Computed values

Q: What does DFT (PBEsol) give for WHfO4 in Cmmm (remark: doubtful)?
A: The density of states within about 0.4 eV of the Fermi level is 0.596 states/eV per atom.

Q: What does PET-OMat-S (machine-learned potential) give for Sn2ZnMg3Ge2N8 in P1?
A: The formation energy is -0.41 eV per atom.